Calculated properties

SiHCl2* dissociation to SiCl2* + H* over the Ru/Si-terminated CsCl-type RuSi(110) slab | harmonic transition-state theory on r2SCAN+rVV10//rev-vdW-DF2 (remark: the same calculation in rev-vdW-DF2 missed its lab check on barriers) | log10(k_1/s⁻¹), forward step, T = 200 °C: 8.3 | log10(k_1/s⁻¹), forward step, T = 300 °C: 9.2 | log10(k_1/s⁻¹), forward step, T = 400 °C: 9.9 | lg(k_rev/s⁻¹) at 300 °C, site-normalised, unit coverages: 10.3
rock-salt MgO with 1 Be for Mg in 16 formula units, (001) film at +1% biaxial strain, space group Cm, pseudocubic axes a ≤ b, single domain at 0 K and fixed strain | DFT (PBEsol) (remark: the same calculation in r2SCAN+rVV10 missed its lab check; r2SCAN+rVV10 misses the rise in permittivity seen in real (Be,Mg)O films) | average total (electronic + ionic) dielectric constant: 10.8 | static ε_r perpendicular to the film surface: 9.70 | static relative permittivity along the a axis: 11.4 | total (electronic + ionic) dielectric constant along b: 11.4 | static dielectric constant along c: 9.70
amorphous oxide of Ga and Zn in the atomic ratio 2:1, O atom (bonded to 3 Ga; 2.68 Å from the defect) at interstitial H (charge -1; as H on metal; nearest metals Ga at 1.7 Å, Ga at 1.8 Å, Ga at 3.2 Å, Ga at 3.3 Å and Ga at 3.6 Å) | r2SCAN meta-GGA (remark: not checked against measurements; a learned potential made the glass; usually not the lowest form at this charge; includes a lasting rearrangement of the glass; without the cell's charged background, about 0.2 eV higher per unit of positive charge; with the core hole its sign may differ) | O 1s binding energy shift in the initial-state approximation, relative to the O mean in the pristine film: 0.38 eV | initial-state O 1s core-level shift (CLS) from the same atom's binding energy in the pristine structure: 0.36 eV
reaction TaCl3Br2(g) + e⁻ → TaCl2Br2(g) + Cl⁻(g) | PBE0-D3(BJ)//ωB97X-D3(BJ) (remark: not checked against measurements) | E_th (thermochemical, 0 K): 0.08 eV
amorphous WO3 with 4.1 × 10¹⁴ OH/cm² (model of W native oxide), reaction [C4H12NSi]H* + Ru(EtCp)2 → [C4H12NSi]Ru(EtCp)* + EtCpH (Ru(EtCp)2 = bis(ethylcyclopentadienyl)ruthenium) at a full inhibitor layer of bis(dimethylamino)dimethylsilane (bound by SiMe2(NMe2)2 + 2 H* → SiC4H13N* + C2H7N; 2.0 per nm²), less one molecule per cell,, 1.46 nm² surface unit cell, gas-phase pressure of 10 Pa | transition-state theory on r2SCAN+rVV10 (remark: not checked against measurements; one patch of a glass that a learned potential made; with estimated vibrations) | log10(A / s⁻¹) for the reaction from the adsorbed state at 250 °C: 13.2 | log10 of the rate constant from the adsorbed state in s⁻¹ at 250 °C: -19.6
amorphous InGaZnO4 of low density (4.75 g/cm³), Zn atom (with a share of the trapped electrons; neighbours O at 1.87 and 1.95 Å; nearest metal Ga at 2.51 Å; 1.34 Å from the defect) at an O vacancy (charge 0; the missing O was bonded to 2 Ga and 1 Zn; nearest metals Zn at 1.3 Å, Ga at 1.6 Å, Ga at 1.7 Å, Ga at 3.5 Å and In at 3.8 Å) | r2SCAN meta-GGA (remark: not checked against measurements; a learned potential made the glass; with the core hole its sign may differ) | Zn 1s binding energy shift in the initial-state approximation, relative to the Zn mean in the pristine film: 1.27 eV | initial-state Zn 1s core-level shift (CLS) from the same atom's binding energy in the pristine structure: 1.08 eV
polar orthorhombic Hf0.5Zr0.5O2 with Si substituting for 6.25% of the cations, (111) thin film, in-plane biaxial strain -1%, one Hf15Zr15Si2O64 quasirandom supercell, homogeneous ferroelectric switching with the path passing through the tetragonal polymorph | DFT (PBEsol) (remark: not checked against measurements; the tetragonal structure is distorted) | polarization switching barrier: 22.7 meV per formula unit | ΔE between final and initial polarization states, E_final − E_initial, with dopants kept on their original sites: 10.9 meV per formula unit | P_sp (half the switching charge along c): 43.2 μC/cm2
wurtzite-type Al0.75Sc0.25N with gallium substituted on 16.7% of the cation sites, fully relaxed, one Al28Sc12Ga8N48 SQS, lowest unconstrained polarization switching pathway found for 48 f.u. | HSE06 on r2SCAN+rVV10 geometries (remark: not checked against measurements) | polarization switching barrier: 75.0 meV per formula unit
cyclo-C(CH2CH3)CH2CH2CH2CH adsorbed on Ru(10-15) | detailed balance with unit sticking on r2SCAN+rVV10//rev-vdW-DF2 (remark: the same calculation in rev-vdW-DF2 missed its lab check on binding energies) | log10 of the thermal desorption rate constant k_des in s⁻¹ at 200 °C: -9.3 | log10 of the thermal desorption rate constant k_des in s⁻¹ at 300 °C: -4.5 | log10 of the thermal desorption rate constant k_des in s⁻¹ at 400 °C: -1.1
3R-molybdenum disulfide (#160), nitrogen at the sulfur position, Wyckoff site 3a, coordination number 3 with Mo ligands, mean distance 2.40 Å, each chemical potential equal to the energy per atom of the pure element | HSE06 hybrid DFT (remark: not checked against measurements) | E_form (E_F at midgap): 1.80 eV | stable charge state q at midgap E_F: -1 e | formation energy at the VBM for charge state 0: 2.15 eV | formation energy at the VBM for charge state -1: 2.47 eV
polar orthorhombic (Pca21) HfO2 with Sr on 3.12% of the cation sites and compensating vacancies on 1.56% of the O sites, clamped to the polar phase's (111) plane at +2% biaxial strain, in its own lowest orientation, one quasi-random Hf31SrO63 cell | r2SCAN+rVV10 (remark: not checked against measurements) | shortest axis of the pseudocubic unit cell: 5.065 angstrom | intermediate pseudocubic lattice parameter: 5.099 angstrom | pseudocubic long-axis length: 5.290 angstrom
amorphous Si3N4 with surface densities of 4.3 NH2 and 4.3 NH per nm², reaction N-H* + Hf(NEtMe)4 → N-Hf(NEtMe)3* + HNEtMe (Hf(NEtMe)4 = tetrakis(ethylmethylamido)hafnium) at a full inhibitor layer of acetic acid (bound by AcOH + NH2* → C2H3O2* + NH3; 4.3 per nm²), 1.16 nm² surface unit cell, gas-phase pressure of 10 Pa | transition-state theory on optB88-vdW//r2SCAN+rVV10 (remark: not checked against measurements; crowded by its periodic images; its edge-sharing tetrahedra may be unusually reactive; one patch of a glass that a learned potential made; the slab has a lower form; with estimated vibrations) | log₁₀ of the net reaction rate per surface site (s⁻¹) at 150 °C, side reactions ignored: -16.7 | log₁₀ of the net reaction rate per surface site (s⁻¹) at 250 °C, side reactions ignored: -14.8 | log₁₀ of the net reaction rate per surface site (s⁻¹) at 350 °C, side reactions ignored: -13.5
CoCl2* + SiI3* → CoCl* + SiClI3* step on the (111) surface of CoSi2 with Si termination | harmonic transition-state theory on rev-vdW-DF2 (remark: this method missed its lab check on barriers; further bonds break past the saddle) | log10(k_f/s⁻¹) at 200 °C, per site at unit coverages: 2.6 | log10(k_f/s⁻¹) at 300 °C, per site at unit coverages: 4.5 | log10(k_f/s⁻¹) at 400 °C, per site at unit coverages: 5.8 | lg(k_rev/s⁻¹) at 300 °C, site-normalised, unit coverages: 13.1
clean RuAl(110) surface, surface Ru atom (bonded to 6 Al and 4 Ru, and to N of the adsorbate; 0.2 Å above the adsorbate-free surface's top heavy atom) beside intact adsorbed MeNH2, coverage 1.00 × 10¹⁴ cm⁻² | RPBE ΔSCF on r2SCAN+rVV10 geometries (remark: its lab check passed, but had no case like this; its calibration, in a metal, may not carry over) | Ru 3d5/2 BE (vs. E_F, one-point calibration to experiment): 278.92 eV
bare TiN(100), reaction MoO2Cl2 → MoO2Cl* + Cl* at a full inhibitor layer of 1-hexyne (bound by BuCCH → C6H9* + ½ H2; 5.6 per nm²), 1.78 nm² cell | rev-vdW-DF2//r2SCAN+rVV10 (remark: not checked against measurements; from a constrained structure, not a true saddle; the top may be a constrained point on the way into the layer) | transition-state level, with the zero of energy at the separated reactants: 0.30 eV | ΔE‡ shift of the TS level by the inhibitor (inhibited − uninhibited, best site on each): 3.55 eV
wurtzite-type ZnO with magnesium substituted on 66.7% of the cation sites, (0001)-oriented film at -1% biaxial strain, single Mg32Zn16O48 special quasirandom structure | r2SCAN meta-GGA (remark: not checked against measurements) | k_t^2: 13.9 %
the Ir vacancy on Ir/Si-terminated MnP-type IrSi(010), ideal cut | PBEsol + transition-state theory with r2SCAN vibrations (remark: the same calculation in r2SCAN missed its lab check on pure metals' adatoms; the perfect crystal would probably distort at 0 K; a lower path may exist; this ideal face wouldn't be stable in equilibrium; the crystal distorts easily, so it may depend on the cell) | log10[D_d (cm²/s)] along [100] at T = 300 °C: -13.4
reaction between adsorbed Al(CH3CH(CH2)CH3)3F and adsorbed TaF4 that yields adsorbed Al(CH3CH(CH2)CH3)2F and adsorbed Ta(CH3CH(CH2)CH3)F4 on the Al-terminated (110) surface of Al3Ta | RPBE//rev-vdW-DF2 (remark: the barrier may be too low, as DFT didn't follow the whole path) | activation energy relative to the separately adsorbed reactants: 1.51 eV
IrF4* on Ir(111) | detailed balance with unit sticking on RPBE//rev-vdW-DF2 (remark: the same calculation in rev-vdW-DF2 missed its lab check on binding energies) | log10 of the thermal desorption rate constant k_des in s⁻¹ at 200 °C: 3.9 | log10 of the thermal desorption rate constant k_des in s⁻¹ at 300 °C: 6.1 | log10 of the thermal desorption rate constant k_des in s⁻¹ at 400 °C: 7.7
an O vacancy near the interface of amorphous HfO2 on amorphous InGaZnO4, 1.8 Å into the amorphous HfO2 from interface 2, at a site bonded to 3 Hf | HSE06 hybrid DFT (remark: one site in one model; one charge is only metastable; the defect moves or rebonds away from this site; the carrier is trapped on other atoms nearby; not converged with the cell's size; a lower structure may be missing; this method missed its lab check) | +2/0 CTL referenced to the VBM of amorphous InGaZnO4: 4.20 eV | trap level (+2/0) below E_C of a-InGaZnO4: -1.58 eV | +2/0 CTL referenced to the VBM of amorphous HfO2: 3.72 eV | trap level (+2/0) below E_C of a-HfO2: 1.84 eV
H adatom on a freestanding GaTe monolayer | dielectric-dependent range-separated hybrid r2SCAN (remark: the same atoms are lower as another defect; such values missed their lab check) | transition level ε(+/0) measured from the VBM: 1.67 eV | transition level ε(+/0) measured down from the CBM: 1.17 eV | ε(+1/0) − E_vac: -4.42 eV | transition level ε(0/−) measured from the VBM: 2.10 eV | transition level ε(0/−) measured down from the CBM: 0.73 eV | ε(0/-1) − E_vac: -3.99 eV
amorphous SiO2 with 4.1 OH per nm², reaction O-H* + HfCp2Me2 → O-Hf(C5H5)2Me* + CH4 (HfCp2Me2 = bis(cyclopentadienyl)dimethylhafnium) at a full inhibitor layer of butylphosphonic acid (bound by BuPO3H2 + OH* → PC4H10O3* + H2O; 3.4 per nm²), 1.45 nm² cell | rev-vdW-DF2//r2SCAN+rVV10 (remark: not checked against measurements; from a constrained structure, not a true saddle; one patch of a glass that a learned potential made; the slab has a lower form) | transition-state level, with the zero of energy at the separated reactants: 2.93 eV | activation barrier from the adsorbed state: 3.70 eV | ΔE‡ shift of the TS level by the inhibitor (inhibited − uninhibited, best site on each): 3.65 eV
β-gallium oxide (#12), gold at the gallium position, q = +2 defect at the Ga(oct) position | HSE06 hybrid DFT | minimum principal value of the onsite force-constant tensor Φ_ii of the gold atom: 45.1 eV/Å² | Au self-force constant in the principal direction of intermediate stiffness: 53.7 eV/Å² | largest eigenvalue of the on-site force-constant matrix of Au: 57.1 eV/Å²
gaseous SiF3(OEt), name: ethoxytrifluorosilane | B2GP-PLYP-D3(BJ)//ωB97X-D3(BJ) (remark: not checked against measurements) | vertical ionisation energy (VIE): 11.92 eV | IE_ad: 10.88 eV
water attack on the SiN_x model cluster Si(NH2)2F-NH2 in the aqueous phase with rupture of the Si–N bond, extra explicit H2O: 3, medium: pure water, path: associative, not the lowest found | ωB97M-V/C-PCM//B3LYP-D4 (remark: this method missed its lab check; ωB97M-V's Si-N barriers are far below those from measured etch rates) | largest free energy barrier at 25 °C measured from the reactants or any preceding minimum: 73.8 kJ/mol
bare (111)-oriented copper surface, C atom (bonded to 3 H and C) of intact adsorbed MeCHO, coverage 1.14 × 10¹⁴ cm⁻² | r2SCAN+rVV10 | C–H bond length: 1.09 angstrom | carbon–carbon bond length: 1.48 angstrom | vertical distance above the highest heavy atom of the adsorbate-free surface: 4.4 angstrom
gas-phase abstraction Pt(MeCp)(CH3)3 + NH2 → Pt(cyclo[C(CH2)CHCHCHCH])(CH3)3 + NH3 | ωB97X-D3(BJ) | Hirshfeld partial charge on the Pt atom of the first product: 0.49 e | length of the newly formed N–H bond in the second product: 1.01 angstrom | second-product Mayer bond order for the newly created N–H bond: 1.00 | Hirshfeld (stockholder) charge on the second product's N atom: -0.33 e
Ba3Ge2N2 (#11), r²SCAN meta-GGA geometry, axes labelled c, a, b from longest to shortest | r2SCAN + Boltzmann transport with a constant mean free path (remark: this method missed its lab check; without dispersion, so weakly bound layers or chains may lie too far apart; a component's sign depends on the scattering that is assumed; so anisotropic that a polycrystal's value can lie far from the mean; numerically unsure, as it hardly conducts in one direction) | 295 K ordinary Hall coeff. (low field, avg. over directions, − for electrons, + for holes): -6.31 ×10⁻¹⁰ m³/C
TiAl (titanium aluminide) (#123), isolated 0.46 nm thick (111) slab, slab of 2 atomic layers, T = 300 K, current in the [1-10] direction, Miller indices based on the 4-atom cell | RPBE on rescaled r2SCAN geometries (remark: not checked against measurements; a lower magnetic state may have been missed) | ballistic conductance divided by width (G_b/W): 4.26 G₀/nm | area-specific ballistic conductance G_bal/A: 0.706 ×10¹⁵ S/m² | per-area ballistic conductance ratio (G/A)/(G/A)_bulk: 0.838 | σ/σ_bulk in the constant relaxation time approximation with τ = τ_bulk: 0.742 | ratio of majority-spin to total ballistic conductance: 35 %
rutile tin dioxide, fluorine at the oxygen position, charge state +1, free-carrier scattering neglected, directionally averaged | r2SCAN + T-matrix and Boltzmann transport (remark: this method missed its lab check on dopants that give free carriers; the defect's scattering is probably a little low) | phonon thermal conductivity at 300 K and a defect density of 1 × 10¹⁷ cm⁻³: 47.1 W/mK | κ_ph (T = 300 K, n_def = 1 × 10¹⁸ cm⁻³): 47.1 W/mK | lattice thermal conductivity κ_l (300 K, 1e19 defects/cm³): 46.7 W/mK | lattice heat conductivity for 1 × 10²⁰ defects per cubic centimetre at 300 K: 43.0 W/mK | phonon thermal conductivity at 300 K and a defect density of 1 × 10²¹ cm⁻³: 28.4 W/mK
one ruthenium adatom on a 1×1 commensurate copper overlayer two atomic layers thick on Rh(111) | transition-state theory on RPBE (remark: not checked against measurements; the search for paths was incomplete; the added element's arrangement is assumed; the prefactor is assumed, and may be tenfold off; only a scale, as the barrier is under 3 kT) | single-path hopping rate in the most favorable direction at 25 °C: 1.8e+12 s⁻¹ | single-path hopping rate in the most favorable direction at 100 °C: 2.9e+12 s⁻¹ | single-path hopping rate in the most favorable direction at 250 °C: 5.4e+12 s⁻¹ | single-path hopping rate in the most favorable direction at 400 °C: 8.1e+12 s⁻¹
m-hafnium oxide, nitrogen at the oxygen position paired with tin at the hafnium position, charge -1, on the O site with 4 Hf at 2.14 to 2.25 Å, atom: N with 1 Sn at 2.06 Å, 3 Hf at 2.15 to 2.21 Å and 1 O at 2.57 Å, part of the defect | PBEsol ΔSCF on r2SCAN geometries (remark: such values missed their lab check) | N 1s core-level binding energy shift relative to substitutional N on the O site in charge state -1: 0.34 eV